Within rev-vdW-DF2, the reaction Ru(C6H6)* + O* → Ru(cyclo[CCHCHCHCHCH])* + OH* on Ru(0001) (remark: this method missed its lab check) is found to have a reaction barrier referenced to the separately adsorbed reactants of 1.83 eV.